Simulation summary

* amorphous Al₂O₃ surface bearing 7.2 OH groups per nm², reaction O-H* + Ti(NMe2)4 → O-Ti(NMe2)3* + HNMe2 (Ti(NMe2)4 = tetrakis(dimethylamido)titanium), 1.11 nm² supercell: r²SCAN+rVV10 (remark: one patch of a glass that a learned potential made; other bonds change too; the slab has a lower form) Ti–O bond length of the newly formed bond in the product 1.89 Å
* hydroxylated anatase TiO₂(001) surface with a terminal OH density of 4.7 nm⁻², reaction O-Ti(OiPr)3* + H2O → O-Ti(OH)(OiPr)2* + iPrOH (co-reactant's ligand exchange; following O-H* + Ti(OiPr)4 → O-Ti(OiPr)3* + iPrOH; the grafted Ti is bonded to one O and one OH of the surface), 1.28 nm² surface cell: r²SCAN+rVV10 (remark: other bonds change too) length of the newly formed Ti-O bond in the product 1.87 Å, length of the newly formed H-O bond in the product 0.99 Å
* amorphous SiO₂ surface bearing 4.1 OH groups per nm², reaction O-H* + TiI4 → O-TiI3* + HI, 1.45 nm² supercell: r²SCAN+rVV10 (remark: one patch of a glass that a learned potential made; the slab has a lower form) Ti–O bond length of the newly formed bond in the product 1.76 Å